Computed values

AlScN2 [Pmmn, No. 59] was studied in GGA-PBE, where its theoretical smallest direct gap equals 0.907 eV.

PtGe [R-3m, No. 166] was studied in r²SCAN+rVV10, where its density of states N(E) averaged over approximately E_F ± 0.2 eV equals 0.413 states/eV per atom and its mean Fermi velocity ⟨v_F⟩ equals 3.122 10⁵ m/s.

Within MACE-MPA-0 (machine-learned potential), Ti2PbSrO6 [I-42m, No. 121] is found to have a lowest q = 0 optical phonon frequency ν_opt (minus sign if imaginary) of -154.4 cm⁻¹.

Pb2SSe [R-3m] (+2.4% biaxial strain in the (10-10) plane) was studied in GGA-PBE, where its c-axis lattice parameter equals 21.66 Å, its density equals 7.443 g/cm3, its mean nearest-neighbour (NN) spacing equals 3.039 Å, its shortest center-to-vertex distance in the Se coordination polyhedron equals 3.111 Å, its distance from Se to its farthest first-shell neighbor equals 3.131 Å and its perpendicular strain ε_⊥ along the (10-10) normal equals -2.092 %.

Zn2HgPAs [P4mm, No. 99] was studied in DFT-LDA, where its density of states N(E) averaged over approximately E_F ± 0.2 eV equals 0.425 states/eV per atom.

Within GGA-PBE, MoNbV2O8 [Cmmm, No. 65] (biaxially strained by -2% in the (100) plane) is found to have a volume per atom of 10.5 Å3/atom.

h-BN [P6_3/mmc, No. 194] (uniaxial strain ∥ [11-20]: +1%) was studied in HSE06@PBE, where its theoretical bandgap energy equals 4.80 eV. Measurements on unstrained BN (h-BN, P63/mmc) find a band gap of 5.97 eV (approximate).

Within GGA-PBE, a two-dimensional (2D) nanosheet of MoWS4 (strained +0.5% along both in-plane axes) is found to have an energy difference ΔE with respect to the unstrained lattice of 0.599 meV atom⁻¹ and a mean normal membrane stress (tension positive) of 0.818 N/m.

W3TaC2N2 [Pmm2, No. 25] (biaxially strained by +1% in the (001) plane) was studied in GGA-PBEsol, where its volume per atom equals 10.5 Å3/atom.

Within GGA-PBEsol, Bi2SrO6 [P-31m, No. 162] is found to have a hole effective mass m_h* harmonically averaged over directions of 3.667 m0.

Within GGA-PBE, TiHf3Si8 [C222, No. 21] (biaxially strained by +2% in the (001) plane) is found to have a density of states N(E) averaged over approximately E_F ± 0.4 eV of 0.347 states/eV per atom, an energy difference ΔE with respect to the unstrained lattice of 12.86 meV atom⁻¹ and an average in-plane normal stress (+ tensile, − compressive) of 6.322 GPa.

thortveitite-type In2Si2O7 (biaxially strained by +1.5% in the (100) plane) was studied in PET-OMat-S (machine-learned potential), where its energy difference ΔE with respect to the unstrained lattice equals 3.996 meV atom⁻¹ and its average in-plane normal stress (+ tensile, − compressive) equals 3.368 GPa.